hybrid DFT (HSE06) predicts that iodine at the tellurium position (I_Te) (site 2 of 4) in BaCu6SeTe6 (space group P2) (1 in 12) (remark: doubtful: it includes the strain energy of another functional's geometry) has a substitution energy E_sub of 0.15 eV.
hybrid DFT (HSE06) gives Zn2Si33C35 (space group P1) (middle pair) (remark: doubtful: it includes the strain energy of another functional's geometry) a pair interaction energy (negative = attractive) of -0.099 eV.
DFT-PBEsol predicts that the (0 0 1) facet of MgCo4Sn6 (space group I-42m) (4.7 Å film) (remark: doubtful) has a density of states within about 0.2 eV of the Fermi energy of 1.340 states/eV per atom.
optB88-vdW gives hexagonal tungsten mononitride (space group P-6m2) a density of states within about 0.4 eV of the Fermi energy of 0.532 states/eV per atom.
hybrid DFT (HSE06) predicts that RhNi4Cu4 (space group I4/mmm) (remark: doubtful: it includes the strain energy of another functional's geometry) has a formation energy of 0.07 eV/atom.
BEEF-vdW predicts that a neutral cobalt antisite on the tin site (Co_Sn) in CoPt9Sn2 (space group P4/mmm) (24-atom cell) (remark: not the ground state; doubtful) has a M_tot per cell of 10.3 Bohr magnetons.
r²SCAN+D3(BJ) gives zirconium tetraiodide (space group C2/c) a unit-cell edge length a of 11.90 Å, a lattice constant b of 11.91 Å and a c of 13.03 Å.
HSE06+D3(BJ) predicts that sulfur at the bromine position (S_Br) (site 1 of 2) in SbBrCl3 (space group P1) (1 in 6) (remark: doubtful) has a theoretical widest DOS gap near the Fermi level E_F of 1.968 eV.
DFT (LDA) gives a film, in (0001) orientation, of VSn2 (about 7 Å thick) a theoretical VBM–CBM gap of 0.00 eV.
rVV10 predicts that a neutral missing selenium atom (V_Se) (6-fold site) in Zr5P2Se4 (space group C2/m) (33-atom cell) has a density of states within about 0.4 eV of the Fermi energy of 0.481 states/eV per atom.
DFT (LDA) predicts that the (100) surface of Ti2IrSi2 (space group P4/mbm) (12.2 Å film) has a theoretical VBM–CBM gap of 0.00 eV.
DFT (r2SCAN) gives nitrogen at the boron position (N_B) in Ta2Co6B (space group Fm-3m) (1 in 4) a unit-cell edge length a of 7.353 Å, an average distance from the dopant site to its 6 nearest neighbors of 1.842 Å and a per-atom volume change ΔV/V_0 of 0.125 %.
r²SCAN+D3(BJ) gives ruthenium at the zirconium position (Ru_Zr) in m-zirconia (1 in 8) a substitution energy E_sub of 9.12 eV.
DFT-PBEsol gives a neutral missing platinum atom (V_Pt) in Sc3Pt2Zn9 (space group C2/m) (28-atom cell, from the pure elements) an E_form of 2.77 eV.
DFT-PBEsol predicts that DyCuSn (space group P6_3mc) (remark: doubtful) has a density of states within about 0.2 eV of the Fermi energy of 2.628 states/eV per atom.
MACE-MPA-0 (machine-learned potential) gives Hf6Zr2N (space group Fm-3m) a bulk modulus K of 112 GPa.